Compound, Space group, Method, Result
PbFeO4, P2/c, r2SCAN+U, main component Vzz of the EFG tensor at Pb 17.2 ×10²¹ V/m²; asymmetry parameter of the electric field gradient at Pb 0.73; main component Vzz of the EFG tensor at Fe 2.35 ×10²¹ V/m²; asymmetry parameter of the electric field gradient at Fe 0.55
BaMn2Bi2, I4/mmm, r2SCAN+rVV10, main component Vzz of the EFG tensor at Ba -0.98 ×10²¹ V/m²; asymmetry parameter of the electric field gradient at Ba 0.00; Ba quadrupolar coupling constant CQ (absolute value) 5.56 MHz; max. NQR freq. (Ba) 2.78 MHz; main component Vzz of the EFG tensor at Mn 1.40 ×10²¹ V/m²; asymmetry parameter of the electric field gradient at Mn 0.00
magnesium indium tantalum oxide Mg2InTaO6, "R3, No. 146", r2SCAN, main component Vzz of the EFG tensor at In 5.92 ×10²¹ V/m²; asymmetry parameter of the electric field gradient at In 0.00; In quadrupolar coupling constant CQ (absolute value) 110 MHz; max. NQR freq. (In) 18.4 MHz; main component Vzz of the EFG tensor at Ta 8.79 ×10²¹ V/m²; asymmetry parameter of the electric field gradient at Ta 0.00
francium magnesium aluminum fluoride FrMgAlF6, "Imma, No. 74", r2SCAN, main component Vzz of the EFG tensor at Al 1.57 ×10²¹ V/m²; asymmetry parameter of the electric field gradient at Al 0.07; Al quadrupolar coupling constant CQ (absolute value) 5.55 MHz; max. NQR freq. (Al) 1.66 MHz
Cs4MnSb2Br12, "R-3m, No. 166", r2SCAN+U+rVV10, main component Vzz of the EFG tensor at Mn -0.189 ×10²¹ V/m²; asymmetry parameter of the electric field gradient at Mn 0.03; Mn quadrupolar coupling constant CQ (absolute value) 1.51 MHz; max. NQR freq. (Mn) 0.452 MHz; main component Vzz of the EFG tensor at Sb -5.71 ×10²¹ V/m²; asymmetry parameter of the electric field gradient at Sb 0.02
Rb2GeI2Cl2, "I4/mmm, No. 139", r2SCAN+rVV10, main component Vzz of the EFG tensor at Rb 0.61 ×10²¹ V/m²; asymmetry parameter of the electric field gradient at Rb 0.00; Rb quadrupolar coupling constant CQ (absolute value) 1.97 MHz; max. NQR freq. (Rb) 0.985 MHz; main component Vzz of the EFG tensor at Ge -4.79 ×10²¹ V/m²; asymmetry parameter of the electric field gradient at Ge 0.00
lanthanum gold tin antimonide La2Au4SnSb, "P-3m1, No. 164", r2SCAN, main component Vzz of the EFG tensor at La 1.21 ×10²¹ V/m²; asymmetry parameter of the electric field gradient at La 0.00; La quadrupolar coupling constant CQ (absolute value) 6.05 MHz; max. NQR freq. (La) 1.30 MHz; main component Vzz of the EFG tensor at Sn -10.2 ×10²¹ V/m²; asymmetry parameter of the electric field gradient at Sn 0.00
intermetallic Co5ZnGa4, "P4/mmm, No. 123", r2SCAN, main component Vzz of the EFG tensor at Zn 0.93 ×10²¹ V/m²; asymmetry parameter of the electric field gradient at Zn 0.96; Zn quadrupolar coupling constant CQ (absolute value) 2.74 MHz; max. NQR freq. (Zn) 0.729 MHz